DFT results

GGA-PBEsol run on Be4S3O (P-43m), on the lattice of Be4Se3O finished: frequency of the lowest Γ-point optical mode (negative values denote imaginary frequencies) = 177.5 1/cm, average high-frequency dielectric constant = 5.038, n_avg (long-wavelength limit, mean over directions) = 2.245, linear birefringence (e-ray index minus o-ray index) = 0.000